reaction CN* → C* + N* on Ru/Si-terminated CsCl-type RuSi(110) precovered with 14.4 Si per nm², cell cross-section 0.97 nm^2 by RPBE//rev-vdW-DF2 (remark: the surface itself rearranges; only an estimate, as no saddle converged) -> reverse barrier referenced to the products adsorbed separately 2.69 eV, transition-state destabilization relative to the clean surface, both energies referenced to the gas (positive = less stable) -0.93 eV
adsorbed SiH3Cl → adsorbed SiH2Cl + adsorbed H on Co/Si-terminated CoSi(100) bearing 3.2 Me-amd ligands per nm², 1.56 nm² cell, Me-amd: N,N'-dimethylacetamidinate by RPBE//rev-vdW-DF2 (remark: the layer rearranges into a lower form than its reference; the layer has a lower arrangement that the search missed; the surface itself rearranges; the layer rearranges into a higher form than its reference, and a lower one may exist) -> reverse barrier referenced to the products adsorbed separately 0.70 eV
reaction H2* → 2 H* on Si-terminated MnP-type RhSi(011) (axes b < a < c) precovered with 8.8 Cl per nm², cell cross-section 1.58 nm^2 by RPBE//rev-vdW-DF2 -> reverse barrier referenced to the products adsorbed separately 0.59 eV, transition-state energy referenced to the vapor-phase reactant 0.29 eV
SiH3CH3* splitting into CH3* and SiH3* on the (112) facet of tetragonal MoSi2, Si-terminated, with 19.4 Mo per nm² preadsorbed, cell cross-section 1.24 nm^2 by RPBE//rev-vdW-DF2 (remark: the surface itself rearranges; the layer rearranges into a lower form than its reference; an adsorbed state may be short-lived) -> reverse barrier referenced to the products adsorbed separately 1.70 eV
dissociation of adsorbed Si2H6 into adsorbed SiH3SiH2 and adsorbed H on the Si-terminated (011) surface of PtSi (b < a < c setting) precovered with 15.8 Si per nm², cell cross-section 1.58 nm^2 by rev-vdW-DF2 (remark: this method missed its lab check on clean surfaces' barriers; the surface itself rearranges; the layer rearranges into a lower form than its reference; an adsorbed state may be short-lived; the search may have missed a lower arrangement of the layer) -> reverse barrier referenced to the products adsorbed separately 1.98 eV
hydrogen transfer to the surface (SiH3CH3* → SiH2CH3* + H*) on Si-terminated Mo3Si(110) with an initial Si adatom density of 17.7 nm⁻², cell cross-section 1.35 nm^2 by r2SCAN+rVV10//rev-vdW-DF2 (remark: the same calculation in rev-vdW-DF2 missed its lab check on clean surfaces' barriers; the surface itself rearranges; the layer rearranges into a lower form than its reference; the search may have missed a lower arrangement of the layer) -> reverse barrier referenced to the products adsorbed separately 1.52 eV
O2* → 2 O* on EtCp-precovered Rh(211) (1.7 EtCp/nm²), cell cross-section 1.78 nm^2 by RPBE//rev-vdW-DF2 -> reverse barrier referenced to the products adsorbed separately 2.80 eV
reaction Si3H8* + F* → SiH3SiH2SiH2* + HF* on Si-terminated TaSi2(10-12) precovered with 15.7 F per nm², cell cross-section 1.53 nm^2 by r2SCAN+rVV10//rev-vdW-DF2 (remark: the same calculation in rev-vdW-DF2 missed its lab check on clean surfaces' barriers; the surface itself rearranges; the layer rearranges into a lower form than its reference; the layer has a lower arrangement that the search missed; the barrier may be far too high, as the path may not begin at the reactant's lowest pose; the layer rearranges into a higher form than its reference, and a lower one may exist; the search may have missed a lower arrangement of the layer; may include a further rebuilding of the surface) -> reverse barrier referenced to the products adsorbed separately 1.84 eV
H2O2(ads) → OOH(ads) + H(ads) on Me-amd-precovered (2.5 nm⁻²) Ir(111), 1.61 nm² cell, Me-amd: N,N'-dimethylacetamidinate by RPBE//rev-vdW-DF2 (remark: an adsorbed state may be short-lived) -> reverse barrier referenced to the products adsorbed separately 0.46 eV
the reaction SiH3CH3* → CH3* + SiH3* on Si-terminated IrSi(011) (axes b < a < c) precovered with 5.1 F per nm², 1.57 nm² cell by r2SCAN+rVV10//rev-vdW-DF2 (remark: the same calculation in rev-vdW-DF2 missed its lab check on clean surfaces' barriers; the barrier may be too high, as the path starts above the reactants' lowest state; the surface itself rearranges; the layer rearranges into a higher form than its reference, and a lower one may exist) -> reverse barrier referenced to the products adsorbed separately 4.20 eV, transition-state energy referenced to the vapor-phase reactant 2.44 eV
the reaction SiH4* → SiH3* + H* on Mo(321) precovered with 1.8 acac per nm², 1.67 nm² cell, acac: acetylacetonate by RPBE//rev-vdW-DF2 (remark: the layer has a lower arrangement that the search missed) -> reverse barrier referenced to the products adsorbed separately 1.62 eV, transition-state energy referenced to the vapor-phase reactant -0.71 eV
iodine transfer to the surface (SiH2I2* → SiH2I* + I*) on Si-terminated NbSi2(10-12) with an initial Si adatom density of 13.7 nm⁻², cell cross-section 1.53 nm^2 by r2SCAN+rVV10//rev-vdW-DF2 (remark: the same calculation in rev-vdW-DF2 missed its lab check on clean surfaces' barriers; the surface itself rearranges; the layer has a lower arrangement that the search missed) -> reverse barrier referenced to the products adsorbed separately 1.56 eV
reaction SiCl* → Cl* + Si* on Ni-terminated δ-Ni2Si(100) (axes b < a < c) precovered with 15.3 Si per nm², cell cross-section 1.05 nm^2 by optB88-vdW//rev-vdW-DF2 (remark: the same calculation in rev-vdW-DF2 missed its lab check on clean surfaces' barriers; the barrier may be too high, as the path starts above the reactants' lowest state) -> reverse barrier referenced to the products adsorbed separately 0.93 eV
HCOOH(ads) → CHOH(ads) + O(ads) on Me-amd-precovered (3.1 nm⁻²) Ru(0001), 1.59 nm² cell, Me-amd: N,N'-dimethylacetamidinate by rev-vdW-DF2 (remark: this method missed its lab check on clean surfaces' barriers; an adsorbed state may be short-lived) -> reverse barrier referenced to the products adsorbed separately 1.47 eV
H transfer to the surface (Si3H8* → SiH3SiHSiH3* + H*) on the Si-terminated (112) slab of tetragonal WSi2 with a preadsorbed W layer of 18.5 atoms nm⁻², cell cross-section 1.24 nm^2 by rev-vdW-DF2 (remark: this method missed its lab check on clean surfaces' barriers; an adsorbate has partly split; an adsorbed state may be short-lived; the layer is metastable; only an estimate, as no saddle converged; a reactant or product has no intact minimum; the top lies below the separated reactants or products) -> reverse barrier referenced to the products adsorbed separately -0.22 eV
surface step Al(CH3)3(ads) → Al(CH3)2(ads) + CH3(ads) on Al/Ir-terminated IrAl(110) with a preadsorbed Cl coverage of 7.8 nm⁻², cell cross-section 1.02 nm^2 by r2SCAN+rVV10//rev-vdW-DF2 (remark: the same calculation in rev-vdW-DF2 missed its lab check on clean surfaces' barriers; the layer rearranges into a higher form than its reference, and a lower one may exist; only an estimate, as no saddle converged) -> reverse barrier referenced to the products adsorbed separately 0.52 eV